DFT results

HSE06-D3(BJ)//r2SCAN+rVV10 gives the reaction [C2H3O2]* + RuCpEt(CO)2 → [C2H3O2]Ru(C5H5)Et(CO)* + CO (RuCpEt(CO)2 = dicarbonyl(cyclopentadienyl)(ethyl)ruthenium) at a full inhibitor layer of acetic acid (bound by AcOH + OH* → C2H3O2* + H2O; 0.7 per nm²) on SiOCH model surface of methylated a-SiO2 (2.8 Si-CH3/nm², 1.4 OH/nm²) (1.45 nm² of surface per supercell) (remark: not checked against measurements; one patch of a glass that a learned potential made; the slab may have a lower form) an energy change of reaction from isolated reactants to adsorbed products of 1.24 eV and a reaction energy to the fully separated products, referenced to the separated reactants of 1.49 eV. r2SCAN predicts that an O atom (bonded to 3 In and 1 Zn; 3.66 Å from the defect) at an O vacancy (charge 0; the missing O was bonded to 2 Ga and 3 Zn; nearest metals Zn at 1.7 Å, Ga at 1.7 Å, Ga at 2.3 Å, Zn at 2.4 Å and Zn at 2.5 Å) in low-density a-InGaZnO4 (ρ = 5.53 g/cm³) (remark: not checked against measurements; a learned potential made the glass; with the core hole its sign may differ) has an O 1s XPS binding energy shift (initial-state approximation) referenced to the mean of all O sites in the defect-free film of 0.26 eV and a change in the atom's initial-state O 1s binding energy on introducing the defect of -0.01 eV. r2SCAN predicts that a carbon substitutional neighboring a platinum substitutional in diamond cubic elemental silicon in No. 227 (charge -1, Cs but nearly C3v symmetry, atom: the defect's C, with 3 Si and 1 Pt as neighbours) has an ωE (stiffest axis, all other atoms clamped) of 607 1/cm, a ν̃_E (intermediate-stiffness axis, all other atoms fixed) of 604 1/cm and an Einstein wavenumber along the softest principal axis (all other atoms fixed) of 482 1/cm. PBEsol on r2SCAN+rVV10 geometries predicts that a free-standing slab model of the (011) surface of polar orthorhombic Pmn2_1 HfO2 containing 5 cation layers (planes indexed in a 3.4 × 5.1 × 3.8 Å lattice, strained by +1.5% along both in-plane axes, bare surfaces) (remark: not checked against measurements; includes the effect of the field from its faces' net charge) has a (E_slab − N·E_bulk)/(2A), with E_bulk at the same strain as the slab of 1.249 J/m2 and an energy with respect to strain-free monoclinic bulk (P21/c) of 479.4 meV per cation. RPBE on rescaled rev-vdW-DF2 geometries gives stepped Mo(321) with one Mo atom at a depth of 4.0 Å replaced by Ge (remark: the same calculation in rev-vdW-DF2 missed its lab check on pure metals) an E_sub (Ge replacing Mo, solid Ge and Mo as references) of 0.18 eV. r2SCAN predicts that cobalt–silicon divacancy in cobalt disilicide in No. 225 (remark: not checked against measurements) has an E_bind (Si vacancy and Co vacancy, positive means attraction) of 0.18 eV. r2SCAN+rVV10 predicts that wurtzite Al0.67Sc0.33N with 8.33% Ca on the cation sublattice and 8.33% O on the anion sublattice (zero stress, single Al28Sc16Ca4N44O4 SQS, lowest-energy unconstrained switching path found, 48 f.u. reversed) has a volume per cation at the transition state of 23.74 Å^3, an axial ratio c/a of the saddle-point configuration of 1.422 and a theoretical VBM–CBM gap (at the transition state) of 2.54 eV. ωB97X-D3(BJ) predicts that gaseous CFBr3⁻ (doublet, anion of: tribromofluoromethane) has a lowest Hirshfeld spin population (Nα − Nβ) on one Br atom of 0.10 and a highest Hirshfeld spin population among the bromine atoms of 0.35. r2SCAN ΔSCF on r2SCAN+rVV10 geometries predicts that a Cl atom (bonded to 3 Ru of the surface) of reacted SiMeCl3 (split into CH3Cl2Si (on Ru) and Cl (on Ru)) on adsorbate-free Ru(0001) (0.99 nm⁻² coverage) (remark: not checked against measurements; other products may be lower) has a core-level Cl 2p3/2 binding-energy shift (relative to Cl bonded to Si in gaseous SiMeCl3, after adding the adsorbate-free surface's work function) of -2.37 eV, an initial-state part of the Cl 2p3/2 shift (relative to Cl bonded to Si in gaseous SiMeCl3, after adding the adsorbate-free surface's work function) of 1.04 eV and a final-state (screening) part of the Cl 2p3/2 shift (relative to Cl bonded to Si in gaseous SiMeCl3, after adding the adsorbate-free surface's work function) of -3.41 eV. r2SCAN+rVV10 gives a surface O atom (bonded to H and 2 Al, and to Al of the adsorbate; donating 2 H bonds to O; level with the adsorbate-free surface's top heavy atom; one of 2 alike) beside the adsorbed product of the step O-AlMe(OiPr)* + H2O → O-Al(OH)(OiPr)* + CH4 (earlier: AlMe2(OiPr) monomer binds at O-H and loses Me as CH4) on hydroxyl-terminated α-Al2O3(0001) at a bridging OH coverage of 15.3 nm⁻² (0.73 nm⁻² coverage) (remark: the product may have lower forms) a d(O–H) of 0.98 Å, a shortest O-Al bond distance of 1.87 Å, an O-Al bond length (max) of 1.96 Å, a substrate–adsorbate bond distance d(O–Al) of 2.12 Å and a shortest H···O distance as hydrogen-bond donor of 2.00 Å. CCSD(T)//PBE0-D3(BJ) predicts that the gas-phase reaction Al(N(CH3)2)2(Me-amd) → Al(CH3NC(CH2)NCH3)(N(CH3)2) + HN(CH3)2 (Me-amd: N,N'-dimethylacetamidinate) (remark: the same calculation in ωB97M-V missed its lab check on main-group barriers; the saddle lies below the separated products) has an activation enthalpy of an individual reaction step at 298 K of 170.0 kJ/mol. rev-vdW-DF2 predicts that the (01-11) Ni2Al3 surface in No. 164 (outer planes as cut: Ni/Al/Ni/Al at depths of 0.0/0.5/1.1/1.4 Å, axes: 4.0 × 4.0 × 4.9 Å) (remark: not checked against measurements) has a specific surface energy (at mid-range chemical potentials) of 2.72 J/m2, a specific surface energy (Al-poor limit) of 2.58 J/m2 and a specific surface energy (Al-rich limit) of 2.86 J/m2. LC-ωPBE-D3(BJ)/SMD//B3LYP-D4 predicts that the process B(OH)2(NHBH2) + HF → BH2(NH2) + BF(OH)2 in the aqueous phase (purely implicit solvation in pure water, undissociated molecules at 1 M) (remark: ωB97M-V favors borates' fluorination far too much, to judge by measurements; the continuum hydrates HF too weakly) has a ΔG_rxn at 25 °C of -58.8 kJ/mol. transition-state theory on CCSD(T)//PBE0-D3(BJ) with Lindemann falloff gives the gas-phase reaction cyclo[C(CH3)CH2CH2CH2CH2CH] → cyclo[C(CH3)CHCH2CH2CHCH] + H2 (remark: the same calculation in ωB97M-V missed its lab check on main-group rates) a log10 of the first-order rate constant in s⁻¹ at 300 °C under 100 Pa of N2 of -11.1. r2SCAN gives a Ga atom (bonded to 4 O; 3.75 Å from the defect) at an O vacancy holding one H (charge +1; as H on metal; the missing O was bonded to 2 In and 1 Zn; nearest metals In at 1.9 Å, Zn at 2.3 Å, In at 2.6 Å, Ga at 2.9 Å and Ga at 3.3 Å) in a-In–Ga–Zn–O with cation ratio In:Ga:Zn = 3:2:1 (remark: such values missed their lab check; a learned potential made the glass; includes a lasting rearrangement of the glass) a C_Q(⁷¹Ga) of 25.9 MHz and a η (EFG) of 0.85. B2GP-PLYP-D3(BJ)//ωB97X-D3(BJ) gives the FeO⁻ + Br dissociation channel of electron attachment to an isolated FeOBr molecule (remark: not checked against measurements) a thermodynamic threshold (T = 0 K) of 2.22 eV.